{"compound": "Au3Cu", "space_group": "Pmmn, #59", "method": "hybrid DFT (HSE06)", "energy of formation [eV/atom]": 0.0, "observed": "Au3Cu (phase not stated): formation enthalpy = -16.1 kJ/mol (298 K)"}
{"compound": "O2Sc", "space_group": "C2/m, #12", "system": "+2.4% biaxial strain in the (001) plane", "method": "TASK", "mean electron mass [m_e]": 1.70}
{"compound": "CaMn2O3", "space_group": "Immm, #71", "method": "DFT (r2SCAN)", "volume [Å³/atom]": 12}
{"compound": "As4S3Se2", "space_group": "C2/c, #15", "method": "r2SCAN+rVV10", "onset of strong absorption (10 per μm) [eV]": 1.746, "reflectance at 589 nm [%]": 35.23, "refractive index at 589 nm": 3.673, "refractive index at 193 nm": 1.934, "extinction coefficient at 193 nm": 1.786}
{"compound": "palmierite-type Ba3Nb2O8", "system": "+1% biaxial strain in the (0001) plane, other dimensions held", "method": "HSE06+BSE", "binding energy of the lowest direct exciton [eV]": 1.212, "energy of the lowest bright exciton [eV]": 5.032, "refractive index at 589 nm with excitons": 1.985}
{"compound": "HfPdAgAl", "space_group": "F-43m", "method": "MS-PBEl", "volume [Å³/atom]": 17}
{"compound": "Bi2Hf6Zn", "space_group": "P-62m, #189", "method": "PET-MAD-S 1.6 (machine-learned potential)", "bulk modulus [GPa]": 107}
{"compound": "Mg2S2Se3Zn3", "space_group": "Imm2, #44", "system": "+2% biaxial strain in the (010) plane", "method": "DFT (r2SCAN)", "hole mass (harmonic mean over directions) [m_e]": 0.487, "energy relative to the unstrained cell [meV/atom]": 6.490, "mean in-plane stress, positive in tension [GPa]": 2.262}
{"compound": "CSe2", "space_group": "P42/mnm, #136", "method": "rVV10", "volume [Å³/atom]": 29}
{"compound": "delafossite AgGaO2", "space_group": "R-3m, #166", "system": "+1.5% biaxial strain in the (0001) plane", "method": "DFT (r2SCAN)", "mean electron mass [m_e]": 0.34}
{"compound": "Ba4Pd", "space_group": "Pm-3m, #221", "system": "on the lattice of Ba4Ni", "method": "DFT (r2SCAN)", "density of states within about 0.2 eV of the Fermi level [states/eV per atom]": 0.789, "shear modulus (Hill average) [GPa]": 8.89, "Young's modulus (Hill average) [GPa]": 22.76, "elastic constant C11 [GPa]": 30.42, "elastic constant C12 [GPa]": 10.67, "elastic constant C44 [GPa]": 8.29}
{"compound": "Ge2NbSi2W", "space_group": "C2/m, #12", "system": "+0.8% biaxial strain in the (001) plane", "method": "DFT (r2SCAN)", "volume [Å³/atom]": 15}
{"compound": "LaCr2AlO6", "space_group": "R3", "method": "HSEsol", "remark": "not the ground state", "volume [Å³/atom]": 10}
{"compound": "AlH12NSi3", "space_group": "R3m, #160", "method": "mTASK", "mean electron mass [m_e]": 1.42}
{"compound": "C23H11F5O2S2", "space_group": "P-1, #2", "method": "DD-r2SCANH", "calculated band gap [eV]": 3.0}
{"compound": "Ag7Ni3", "space_group": "C2/m, #12", "method": "DFT (r2SCAN)", "density [g/cm³]": 10.13, "mean distance to the nearest neighbour [Å]": 2.645, "lattice constant a [Å]": 9.493, "lattice constant b [Å]": 2.834, "lattice constant c [Å]": 11.46, "β of the conventional cell [°]": 98.19}
{"compound": "NiV", "space_group": "Pmma, #51", "method": "SevenNet-0 (machine-learned potential)", "shear modulus (Hill average) [GPa]": 39.11, "Young's modulus (Hill average) [GPa]": 109.0, "energy relative to the CsCl type structure [meV/atom]": -135.3, "Poisson's ratio (Hill average)": 0.394, "longitudinal speed of sound in a polycrystal [km/s]": 5.400, "transverse speed of sound in a polycrystal [km/s]": 2.257}
{"compound": "Ru3W", "space_group": "Imm2, #44", "system": "-3% uniaxial strain along [001]", "method": "GAM", "calculated band gap [eV]": 0.0}
{"compound": "Gd2S3-type O3Y2", "system": "-1% uniaxial strain along [010]", "method": "hybrid DFT (HSE06)", "longest distance from O to its first shell of neighbours [Å]": 2.711, "mean transverse strain [%]": 0.260}
{"compound": "Cr5Ni3", "space_group": "Cmmm", "method": "DFT (r2SCAN)", "remark": "without LO-TO splitting", "top optical phonon [cm-1]": 325}
{"compound": "ilmenite CdSnO3", "space_group": "R-3", "system": "+1.2% uniaxial strain along [1-100]", "method": "DFT (r2SCAN)", "calculated smallest direct gap [eV]": 1.849, "observed": "unstrained CdSnO3 (ilmenite, R-3): band gap = 3.07 eV"}
{"compound": "AlCNbTi", "space_group": "P63mc, #186", "method": "DFT (r2SCAN)", "density [g/cm³]": 5.272, "mean distance to the nearest neighbour [Å]": 2.317}
{"compound": "Si2Y", "space_group": "Fm-3m, #225", "method": "DFT (LDA)", "density of states within about 0.2 eV of the Fermi level [states/eV per atom]": 0.580, "mean Fermi velocity [10⁵ m/s]": 7.180}
{"compound": "MnNiPd4", "space_group": "P-1, #2", "method": "DFT (r2SCAN)", "density of states within about 0.4 eV of the Fermi level [states/eV per atom]": 0.716, "spin polarisation near the Fermi level [%]": -37.89, "largest spin moment on one atom [μB]": 4.231}